First-principles data

* Ag4SF2 [I4/mmm]: HSE06+D3 calculated minimum direct band gap 3.519 eV
* FeC₄O₄ [Ibam, no. 72], under uniaxial strain of -2% in the [100] direction: r²SCAN0 calculated minimum direct band gap 4.234 eV
* BaCaAl₄Se₄Te₄ [C222, no. 21], under uniaxial strain of +1.5% in the [010] direction: HSEsol calculated minimum direct band gap 3.254 eV
* ordered SnSe₀.₅Te₀.₅ [Pmn2₁, no. 31], under uniaxial strain of +2.4% in the [100] direction: HSE calculated minimum direct band gap 1.070 eV
* C₁₀H₆Tl₂F₄N₄ [C2/m, no. 12]: mBEEF calculated minimum direct band gap 2.144 eV
* germanium disulfide (GeS₂) [P4₂/nmc, no. 137]: mTASK calculated minimum direct band gap 2.937 eV
* Ba₆MoWO₁₂ [R3̄, no. 148], -1% equibiaxial strain in (101̄0): HSE calculated minimum direct band gap 4.036 eV, strain energy 1.606 meV/atom, mean in-plane stress (negative in compression) -1.260 GPa
* Ca3SeO6 [R-3]: DD-r²SCANH calculated minimum direct band gap 6.571 eV
* LuIn₃C₃ [P6₃/mmc, no. 194]: HSE calculated minimum direct band gap 0.991 eV, directionally averaged hole effective mass (harmonic mean) 0.207 m_0
* ordered CdSe₀.₇₅Te₀.₂₅ [R3m, no. 160]: GGA-PBEsol (remark: doubtful: the gap is so narrow that the bands may be crossed or inverted) calculated minimum direct band gap 0.084 eV
* RbBaCl₃ [R3̄, no. 148], lattice fixed to that of RbPbCl₃: GW (G0W0 from r²SCAN) calculated minimum direct band gap 8.236 eV
* carbon diselenide (CSe₂) [P4₂/mnm, no. 136], under an applied pressure of 2 GPa: rVV10 calculated minimum direct band gap 1.584 eV